With DFT (PBEsol), we obtain for the band of the bend of OH bonded to Si (mixed with the Si-O stretch of OH bonded to Si; motion of the slab's own bonds; one mode per cell) at the reacting site before the step O-H* + Ru(EtCp)(dmpd) → O-Ru(dmpd)* + EtCpH (dmpd = 2,4-dimethylpentadienyl) on α-cristobalite SiO2(101) with a single-silanol density of 4.9 nm⁻² (supercell cross-section 1.6 nm²) (remark: such values missed their lab check in r2SCAN+rVV10) a harmonic wavenumber of 991 cm-1.